DFT results

r2SCAN gives CaNi5 (space group P6/mmm) an enthalpy of formation of -0.08 eV per atom.

r2SCAN predicts that AlMg2Si3 (space group P4/mmm) has an enthalpy of formation of 0.22 eV per atom.

r2SCAN predicts that GeLi2O6Te (space group R3) has a mass density of 4.96 g/cc, a decomposition energy ΔE_d (compound minus competing phases) of -19 meV atom⁻¹ and a cohesive energy of the solid of 4.38 eV per atom.

r2SCAN gives PdTeSe (space group P3m1) a magnetic moment per atom of 0.00 μB per atom.

r2SCAN predicts that Cl4Li2Mg (space group Pc) has a hydrostatic charge constant (d_h) of 2.7 pC/N, a maximum shear piezoelectric coefficient of 28.5 pC/N and a largest squared coupling factor of the thickness-shear mode of 12.7 %.

r2SCAN gives CdHfN2 (space group R-3m) a magnetic moment per atom of 0.00 μB per atom.

r2SCAN+rVV10 predicts that Cl6LaLiTl2 (space group Fm-3m) has a mass density of 4.51 g/cc, a decomposition energy ΔE_d (compound minus competing phases) of 93 meV atom⁻¹ and a cohesive energy of the solid of 3.83 eV per atom.

HSE06+D3 gives Mo2Te6W (space group R3m) an enthalpy of formation of -0.27 eV per atom.